{"formula": "SrNiSn₂", "sg": "Cmcm, No. 63", "xc": "r2SCAN+rVV10", "mass per unit volume [g/cc]": 6.64, "formation energy with respect to competing phases [meV/atom]": -9, "cohesive energy per atom [eV/atom]": 3.99, "density of states at the Fermi level [per eV per atom]": 0.47}
{"formula": "Cs3Sb2Cl9", "sg": "Pnma", "xc": "r2SCAN+rVV10", "mass per unit volume [g/cc]": 3.60, "formation energy with respect to competing phases [meV/atom]": -18, "cohesive energy per atom [eV/atom]": 3.13}